Calculated properties

Formula	Case	Functional	Remark	Result
Cl⁻-induced Zr–O bond scission in the ZrO2 model cluster Zr(OH)3-OZr(OH)3 in water	1 M etchant, 3 more waters treated explicitly, bond from the metal to the incoming group forms first	r2SCAN-D4/SMD//B3LYP-D4	this method missed its lab check; includes the metal's uptake of water; the metal may hold too few waters; forms with a further bridge, which can be much lower, were left out	G(reactant complex) − G(separated reactants) at 25 °C -60.1 kJ mol⁻¹; relative Gibbs energy of TS1 (Zr-Cl formation, 25 °C, separated reactants taken as zero) -40.6 kJ mol⁻¹; G(intermediate) − G(separated reactants) at 25 °C (bond intact, new non-aqua ligand on the metal) -71.1 kJ mol⁻¹; relative free energy of TS2 at 25 °C (Zr-O cleavage, separated reactants taken as zero) -24.4 kJ mol⁻¹; Gibbs free energy of the product complex relative to the separated reactants at 25 °C -32.0 kJ mol⁻¹
H3PO4-induced splitting of the Si–N bond in a water-solvated silicon nitride cluster (Si(NH2)2F-NHSiH3)	associative pathway, 6 additional explicit waters, etchant concentration 1 mol/L	ωB97M-V/C-PCM//B3LYP-D4	this method missed its lab check	G(reactant complex) − G(separated reactants) at 25 °C 2.8 kJ mol⁻¹; relative Gibbs energy of TS1 (Si-O formation, 25 °C, separated reactants taken as zero) 6.9 kJ mol⁻¹; Gibbs free energy at 25 °C of adduct intermediate Int1 referenced to the infinitely separated reactants -43.2 kJ mol⁻¹; G_rel of the 2nd TS (H transfer, 25 °C, reference: reactants at infinite separation) -30.7 kJ mol⁻¹; ΔG of the second intermediate vs. separated reactants (adduct, 25 °C) -65.3 kJ mol⁻¹; relative Gibbs energy of the third transition state (Si-O bond formation, 25 °C, separated reactants = 0) -26.4 kJ mol⁻¹